Te₅Se (space group C2) by r²SCAN+D3(BJ) -> G_Hill 14.13 GPa, polycrystalline Young's modulus (Hill) 34.86 GPa, mixing energy relative to Te and Se in the P3121 structure -2.212 meV per atom, ν_VRH 0.233, polycrystalline P-wave velocity 2.604 km/s, speed of sound (shear waves, polycrystal) 1.536 km/s
InAl2P3 (space group Pmm2), neutral P vacancy (site 4 of 4), 24-atom cell by PBE (remark: doubtful) -> net spin magnetic moment per cell 0.164 Bohr magnetons, largest atomic spin magnetic moment 0.009 Bohr magnetons
ScTaC2 (space group R-3m), (11-20) surface, 9.6 Å film by PBE -> WF 3.61 eV
PdK₂F₄ (0 0 1) surface (space group I4/mmm), 12.8 Å thick film by revPBE -> WF 3.11 eV
antifluorite SnMg₂ (1 1 1) surface (space group Fm-3m), 15.7 Å thick film by PBE -> γ_surf 0.44 J/m2
Ga₂InPAs₂ (1 0 0) surface (space group Imm2), 8.1 Å thick film by HSE06@PBE -> calculated band gap 1.69 eV
ordered Zr₀.₅Ti₀.₅Ta₆ (space group R-3) by vdW-DF-cx -> density of states N(E) averaged over approximately E_F ± 0.4 eV 1.393 states/eV per atom, ΔH_mix relative to TiTa₆ (R-3) and ZrTa₆ (R-3) 2.391 meV per atom
ordered Hf₀.₇₅Zr₀.₂₅Se₂ (space group P2/m), sheet, 1-layer slab by HSE06 -> ionization energy 5.99 eV